Computed values

Crystal  Symmetry  Case  Method  Result
NaKI$_2$Cl$_4$  P$\bar{1}$, no. 2  -  DFT-PBEsol  bulk elastic modulus 10 GPa
Ni$_{10}$PtFe  C2/m, no. 12  -2.4% uniaxial strain parallel to [010]  DFT-HSE06  density of states within about 0.4 eV of the Fermi energy 0.215 states/eV per atom; spin polarization P close to the Fermi level -2.96 %; largest single-site spin moment (m$_{max}$) 3.475 Bohr magnetons; energy difference ΔE with respect to the unstrained lattice 2.761 meV/atom; longitudinal stress in uniaxial tension (+) or compression (−) -3.375 GPa
K$_2$RbH$_3$  Immm, no. 71  -  DFT-r2SCAN  crystallographic density D$_x$ 1.827 g/cm³; average nearest-neighbor distance 2.727 angstrom; cell length a 4.004 angstrom; cell parameter along the b axis 5.410 angstrom; c-axis lattice parameter 13.99 angstrom; avg. NN distance at the K site (5 neighbors) 2.703 angstrom
Ta$_2$Hf$_2$CN$_3$  P3m1, no. 156  -  r²SCAN+SOC  formation energy -1.3 eV/atom